Simulation summary

crystal  symmetry  method  remark  highest-frequency Γ mode without LO–TO splitting [cm-1]
CdHg5S4Te2  P3m1  PET-MAD-S 1.6+D3(BJ) (machine-learned potential)  without LO-TO splitting  281